Calculations on the band of the O-H stretch of OH bonded to Ru and Si (one mode per cell) at the reacting site after the step O-H* + Ru(EtCp)(dmpd) → O-Ru(EtCp)* + Hdmpd (dmpd = 2,4-dimethylpentadienyl) on α-cristobalite SiO₂(101) with a single-silanol density of 4.9 nm⁻² (1.6 nm² cell) with DFT-PBEsol (remark: not checked against measurements; the product may have lower forms; rough, from few k-points) yield an infrared intensity (per cell, summed over both in-plane directions) of 78 km/mol.

Calculations on CH₃I(ads) → CH₃(ads) + I(ads) on hexagonal MoSi₂(10-11) (Si termination) with rev-vdW-DF2 yield a C-I distance in the transition state (breaking bond) of 2.54 Å, a magnitude of the transition state's imaginary frequency (rigid slab) of 378 cm-1, a net Bader charge on the adsorbate in the transition state of -0.13 e and a zero-point correction to the forward barrier of -0.04 eV.

With HSE06 (partly with r2SCAN force constants) + T-matrix and Boltzmann transport, we obtain for Ir substituting for Si in 3C-SiC (space group No. 216) (charge +1, no free-carrier scattering, 1e20 defects/cm³) (remark: the same calculation in r2SCAN missed its lab check on dopants that give free carriers; the defect's scattering is probably a little low; from a small supercell, whose images affect the defect strongly) a lattice thermal conductivity at 300 K (free paths limited by boundaries to 20 nm) of 31.4 W/(m K), a lattice thermal conductivity at 300 K (free paths limited by boundaries to 100 nm) of 70.0 W/(m K) and a lattice thermal conductivity at 300 K (free paths limited by boundaries to 1000 nm) of 109 W/(m K).

Calculations on a freestanding (110)-oriented tetragonal HfO₂ (P42/nmc) thin film with a thickness of 2 cation layers (indexed on a 3.6 × 3.6 × 5.2 Å cell, bare, held to its symmetry) with r2SCAN+rVV10 (remark: not checked against measurements; keeps its phase only while its symmetry is held) yield a mean bond length of O bound to 2 cations (at the surface) of 2.01 Å and a mean Bader charge of O bound to 2 cations (at the surface) of -1.25 e.

Calculations on an O atom (bonded to 3 In and 1 Ga; 2.90 Å from the defect) at interstitial H (charge -1; as H on metal; nearest metals In at 1.9 Å, In at 2.0 Å, Zn at 2.5 Å, Ga at 2.7 Å and Zn at 3.1 Å) in amorphous indium gallium zinc oxide with an atomic ratio of In:Ga:Zn = 2:2:1 with HSE06 on r2SCAN geometries (remark: such values missed their lab check; a learned potential made the glass; usually not the lowest form at this charge; includes a lasting rearrangement of the glass) yield a quadrupole coupling C_Q of ¹⁷O of 1.68 MHz.

With DFT-PBEsol, we obtain for silicon at a coherent Σ3 (111)[1-10] twin boundary in face-centered cubic rhodium (1.33 solute atoms per nm²) (remark: the same calculation in r2SCAN missed its lab check) a segregation energy from its most stable site in bulk Rh (negative if bound) (most stable site) of -0.07 eV.

Calculations on the reaction F* + BuSH → SBu* + HF (BuSH = butanethiol) on F-covered TiN(111) with all sites of the next N plane occupied by F (0.93 nm² cell) with RPBE//r2SCAN+rVV10 (remark: not checked against measurements) yield a reaction energy (from the separated reactants to the adsorbed products) of 0.43 eV, a reaction energy (from the separated reactants to the separated products) of 0.53 eV and a desorption energy of the gaseous product of 0.10 eV.

Calculations on the reaction Mo(NMe2)4 → C8H23MoN4* + H* (by C-H scission; Mo(NMe2)4 = tetrakis(dimethylamido)molybdenum) at a full inhibitor layer of acetic acid (bound by AcOH → C2H3O2* + ½ H2; 7.4 per nm²), less one molecule per cell, on bare W(110) (1.48 nm² cell) with rev-vdW-DF2//r2SCAN+rVV10 (remark: not checked against measurements; an unconfirmed saddle; the inhibitors move aside, over an unknown barrier) yield a transition-state energy (relative to the separated reactants) of 1.97 eV, an activation barrier (from the adsorbed state) of 2.36 eV and a shift of the transition-state energy by the inhibitor (inhibited less uninhibited surface, each at its best site) of 5.79 eV.

With PBE0-D3(BJ)//ωB97X-D3(BJ), we obtain for dissociative electron ionisation of an isolated CH₂=CHCN molecule into H⁺, neutral CH₂CCN and 2 outgoing electrons (parent molecule: acrylonitrile) a thermochemical threshold energy at 0 K of 17.90 eV.

With PBE0-D3(BJ)//ωB97X-D3(BJ), we obtain for the gas-phase dissociative ionization e⁻ + MoO2ClI → MoO2I⁺ + Cl + 2 e⁻ (remark: not checked against measurements) a thermochemical threshold energy at 0 K of 13.20 eV.

Calculations on Zn-alloyed Ru(0001), with a top-layer Zn fraction of 0.25 with DFT-PBEsol (remark: the added element's arrangement is assumed) yield a work function of 5.00 eV.

Calculations on vacancy-assisted Co migration in Nb₂N (space group No. 162) (on Nb's site, paired with a vacancy of Nb) with RPBE on r2SCAN geometries (remark: the same calculation in r2SCAN missed its lab check; a lower path may be missing) yield an activation energy of diffusion at a fixed vacancy concentration of 2.24 eV.

Calculations on an In atom (bonded to 6 O; 2.45 Å from the defect) at interstitial H (charge -1; as a hydroxyl; nearest metals In at 2.5 Å, In at 2.5 Å, In at 2.7 Å, Zn at 2.8 Å and Zn at 2.8 Å) in a-InGaZnO₄ cooled at a rate of 3 × 10¹² K/s with DFT (r2SCAN) (remark: such values missed their lab check, which had only other elements; a learned potential made the glass; it may ionize in a larger cell; metals trap two of the electrons, and in HSE06 such forms are almost never as stable as charge +1; includes a lasting rearrangement of the glass; the sign means little, as η is near 1) yield a quadrupole coupling C_Q of ¹¹⁵In of 183 MHz and a field-gradient asymmetry η of 0.91.

Calculations on the isolated neutral B–Cu diatomic system (lowest electronic state found, the interaction energy over the bare nuclei's repulsion) with scalar-relativistic r2SCAN (remark: not checked against measurements) yield a screening function (1.4 Å apart) of 9.42e-05, a screening function (1.5 Å apart) of -0.000897 and a screening function (1.6 Å apart) of -0.00160.

Calculations on an isolated pair of neutral Rb and Xe atoms (lowest electronic state found, head-on collision, by centre-of-mass energy) with scalar-relativistic LDA (remark: not checked against measurements) yield a distance of closest approach (at 1 eV) of 2.722 Å, a distance of closest approach (at 3 eV) of 2.406 Å, a distance of closest approach (at 10 eV) of 2.028 Å, a distance of closest approach (at 30 eV) of 1.666 Å, a distance of closest approach (at 100 eV) of 1.277 Å and a distance of closest approach (at 300 eV) of 0.966 Å.

With DFT (r2SCAN), we obtain for an O atom (neighbours Ga at 1.89 Å (which has 4 O), Ga at 1.92 Å (4 O), In at 2.25 Å (5 O), In at 2.53 Å (5 O); 2.51 Å from the defect) at an O vacancy (charge +2; the missing O was bonded to 1 In and 3 Ga; nearest metals In at 2.0 Å, Ga at 2.2 Å, Ga at 2.4 Å, Ga at 2.8 Å and Ga at 3.3 Å) in amorphous indium gallium oxide with an atomic In:Ga ratio of 1:5 (remark: such values missed their lab check; a learned potential made the glass; includes a lasting rearrangement of the glass; the sign means little, as η is near 1) a quadrupole coupling C_Q of ¹⁷O of 2.97 MHz and a field-gradient asymmetry η of 0.93.

With transition-state theory on HSE06-D3(BJ)//r2SCAN+rVV10, we obtain for the reaction O-H* + Hf(MeCp)2Me2 → O-Hf(MeCp)2Me* + CH4 (Hf(MeCp)2Me2 = dimethylbis(methylcyclopentadienyl)hafnium) on amorphous Ta2O5 with 4.7 OH per nm² (1.27 nm² cell, gas at 10 Pa) (remark: not checked against measurements; one patch of a glass that a learned potential made; the slab has a lower form) a Arrhenius activation energy of desorption of the gaseous product (250 °C) of 0.17 eV and a log10 of the rate constant of desorption of the gaseous product in s⁻¹ (250 °C) of 11.6.

With DFT-PBEsol, we obtain for As substituting for Ga in wurtzite GaN (neutral) an on-site force constant of As (softest direction) of 14.8 eV/Å², an on-site force constant of As (intermediate direction) of 14.8 eV/Å² and an on-site force constant of As (stiffest direction) of 17.9 eV/Å².

With DFT (r2SCAN), we obtain for a Ga atom (bonded to 4 O; 3.43 Å from the defect) at an O vacancy (charge 0; the missing O was bonded to 3 Ga; nearest metals Ga at 1.5 Å, Ga at 1.6 Å, Ga at 2.2 Å, Ga at 3.4 Å and Ga at 3.7 Å) in amorphous gallium zinc oxide with an atomic Ga:Zn ratio of 5:1 (remark: such values missed their lab check; a learned potential made the glass) a quadrupole coupling C_Q of ⁷¹Ga of -18.3 MHz and a field-gradient asymmetry η of 0.34.

Calculations on the O atom (of those within 4 Å) whose 1s level changes most at interstitial H (charge -1) in amorphous In-Ga-Zn oxide (In:Ga:Zn = 2:1:2) with HSE06 ΔSCF on r2SCAN geometries (remark: not checked against measurements; a learned potential made the glass; without the cell's charged background, about 0.2 eV higher per unit of positive charge; some sites aren't minima in HSE06; some sites include a lasting rearrangement of the glass; most sites probably have a lower form) yield a core-level O 1s binding-energy shift (relative to its element's mean in the defect-free film, mean over 16 sites) of -0.47 eV, a core-level O 1s binding-energy shift (relative to its element's mean in the defect-free film, lowest of 16 sites) of -0.88 eV, a core-level O 1s binding-energy shift (relative to its element's mean in the defect-free film, highest of 16 sites) of 0.11 eV, a core-level O 1s binding-energy shift (relative to its element's mean in the defect-free film, mean over the 3 sites where it's bonded to 3 In) of -0.66 eV, a core-level O 1s binding-energy shift (relative to its element's mean in the defect-free film, mean over the 3 sites where it's bonded to 1 In, 1 Ga and 1 Zn) of -0.83 eV and a core-level O 1s binding-energy shift (relative to its element's mean in the defect-free film, mean over the 3 sites where it's bonded to 1 In and 3 Zn) of -0.45 eV.

With RPBE, we obtain for Bi substituting for Al at the Σ7 (321)[-111] symmetric tilt grain boundary in fcc Al (one Bi atom per 0.30 nm² of boundary, pulled along its normal at 0 K with the lateral lattice held, 52-site bicrystal 4.9 Å across at its narrowest with boundaries 14 Å apart, strain counted from the clean bicrystal's length, tension positive) (remark: not fully relaxed; a rearranged structure's, as it has already given way in part) a normal stress (at 18.75% strain) of 3.8 GPa, a normal stress (at 19.5% strain) of 4.2 GPa and a normal stress (at 21% strain) of 4.2 GPa.

Calculations on (cyclopentadienyl)trimethoxohafnium adsorbed on hydroxylated monoclinic ZrO₂(-111) with 4.5 bridging OH nm⁻² (1.33 nm² cell, gas at 10 Pa) with transition-state theory on optB88-vdW//r2SCAN+rVV10 (remark: not checked against measurements; includes a rearrangement of the surface) yield a log10 of the equilibrium fractional coverage by the intact molecule, ignoring reactions (250 °C) of 0.0.

With ωB97M-V//ωB97X-D3(BJ), we obtain for the gas-phase dissociative ionization e⁻ + HBr → Br⁺ + H + 2 e⁻ (remark: not checked against measurements) a thermochemical threshold energy at 0 K of 15.33 eV.

Calculations on gaseous PtBr(CO)⁺ (singlet, cation of: bromo(carbonyl)platinum) with ωB97X-D3(BJ) yield a harmonic wavenumber (mode 1 of 6 in ascending order) of 83 cm-1, a harmonic wavenumber (mode 2 of 6 in ascending order) of 297 cm-1, a harmonic wavenumber (mode 3 of 6 in ascending order) of 409 cm-1, a harmonic wavenumber (mode 4 of 6 in ascending order) of 427 cm-1, a harmonic wavenumber (mode 5 of 6 in ascending order) of 510 cm-1 and a harmonic wavenumber (mode 6 of 6 in ascending order) of 2316 cm-1.

With r2SCAN ΔSCF, we obtain for an interstitial O atom paired with an interstitial O atom in β-Si₃N₄ (charge 0, on the N site with 3 Si at 1.73 to 1.74 Å, atom: N with 1 N at 1.25 Å and 1 Si at 1.72 Å, part of the defect) (remark: such values missed their lab check) an initial-state part of the N 1s shift (relative to the mean over N's sites in the perfect crystal) of 2.07 eV.

Calculations on CHOH adsorbed at the Ru/Si-terminated (110) face of CsCl-type RuSi with r2SCAN+rVV10//rev-vdW-DF2 (remark: the same calculation in rev-vdW-DF2 missed its lab check) yield a formation energy (against CH4(g), H2O(g) and H2(g)) of 1.82 eV.

Calculations on the reaction Cu* + TiF4(g) → [1 Ti in Cu's place, with 3 F adsorbed]* + CuF(g) at a top Cu atom (originally bonded to 1 O) on clean (111) surface of Cu₂O (1.24 nm² cell) with r2SCAN+rVV10 (remark: not checked against measurements; a state may be metastable; its electronic state is in doubt; the new atom lies far from the old one's site) yield a reaction energy of the conversion of 1.93 eV.

Calculations on surface-bound SiH₂F₂ on silicon-terminated tetragonal WSi₂(112) with detailed balance with unit sticking on r2SCAN+rVV10//rev-vdW-DF2 (remark: the same calculation in rev-vdW-DF2 missed its lab check on binding energies) yield a log10 of the desorption rate constant in s⁻¹ (200 °C) of 12.7, a log10 of the desorption rate constant in s⁻¹ (300 °C) of 13.0 and a log10 of the desorption rate constant in s⁻¹ (400 °C) of 13.2.

With HSE06 ΔSCF, we obtain for an added S atom (bonded to 2 Si at 2.12 Å with an angle of 114°; 1.9 Å into the Si from the interface) at a regular Si-Si bond with added S (charge 0; 1.5 Å into the Si from the interface) in a stack of SiO2 on Si(001) (model 3) (remark: atoms' shifts narrowly missed their lab check; one small model of the interface) a core-level S 2p3/2 binding energy (from the valence band maximum of Si, calibrated to one measured line) of 161.40 eV.

Calculations on one Zr atom on free-standing monolayer 1T-SnS2 with one S vacancy in the upper face with rev-vdW-DF2 on r2SCAN+rVV10 geometries (remark: the same calculation in r2SCAN+rVV10 missed its lab check; a lower state that displaces an atom of the sheet isn't counted) yield a binding energy (at its deepest site, against the free atom, positive if bound) of 9.40 eV and an energy relative to an adatom on the pristine sheet (at its deepest site) of -2.46 eV.

Calculations on the ionization of the monoanion [WO₂(C₆H₄O₂)(OH)(H₂O)]⁻ to the dianion [WO₃(C₆H₄O₂)(H₂O)]²⁻ and H⁺ in aqueous media (ligand, in any protonation state: catecholate) with r2SCAN-D4/SMD//B3LYP-D4 with 12 explicit outer waters (remark: the same calculation in ωB97M-V/SMD missed its lab check; the method's mean absolute error on like measurements is 2.6 log units) yield a pKa at 25 °C of 5.5.

Calculations on the (10-10) face of Pd₂Si (space group No. 189) (outer planes as cut: Pd/Si/Pd/Pd at depths of 0.0/0.4/0.7/1.9 Å) with RPBE//rev-vdW-DF2 (remark: not checked against measurements) yield a work function of 4.45 eV. Experiment gives Pd2Si (P-62m) a work function of 5.1 eV.